{"compound": "KDy(SO4)2·H2O(010) surface", "space_group": "P21/c, no. 14", "system": "terminated by OH over OH and O", "method": "r2SCAN", "surface energy [J/m2]": 0.33}
{"compound": "TaNb2C3(001) surface", "space_group": "C2/m, no. 12", "system": "terminated by a half layer of Nb over 3 C", "method": "r2SCAN", "surface energy [J/m2]": 3.47}
{"compound": "La2IrPd3Ga4", "space_group": "P-4m2", "system": "(112) surface, ending in PdGa over La2IrPdGa2", "method": "r2SCAN", "surface energy [J/m2]": 1.14}
{"compound": "HfGe2F8(100) surface", "space_group": "C2/m, no. 12", "system": "terminated by Ge over 3 F", "method": "r2SCAN+rVV10", "surface energy [J/m2]": 0.22}
{"compound": "β-gadolinium dihydride(110) surface", "system": "terminated by GdH2 over GdH2", "method": "r2SCAN", "surface energy [J/m2]": 1.10}
{"compound": "LaRu2B2(001) surface", "space_group": "Fddd, no. 70", "system": "terminated by Ru over LaB2", "method": "r2SCAN", "surface energy [J/m2]": 2.04}
{"compound": "NiPdF6(10-11) surface", "space_group": "R-3, no. 148", "system": "terminated by a half layer of Ni over F", "method": "r2SCAN+U", "surface energy [J/m2]": 0.86}
{"compound": "La3Si3Cl2(001) surface", "space_group": "C2/m, no. 12", "system": "terminated by Si over Cl", "method": "r2SCAN+rVV10", "surface energy [J/m2]": 0.78}
{"compound": "CeCu2Ge2", "space_group": "I4/mmm", "system": "(103) surface, ending in Cu over Ge", "method": "r2SCAN", "surface energy [J/m2]": 1.06}
{"compound": "TiTaC2(10-14) surface", "space_group": "R-3m, no. 166", "system": "terminated by TiTaC2 over TiTaC2", "method": "r2SCAN", "surface energy [J/m2]": 1.70}
{"compound": "CaCuIn2(100) surface", "space_group": "Cmcm, no. 63", "system": "terminated by CaCuIn2 over CaCuIn2", "method": "r2SCAN", "surface energy [J/m2]": 0.98}
{"compound": "La3BCCl3(10-1) surface", "space_group": "P21/m, no. 11", "system": "terminated by Cl over Cl and La", "method": "r2SCAN", "surface energy [J/m2]": 0.35}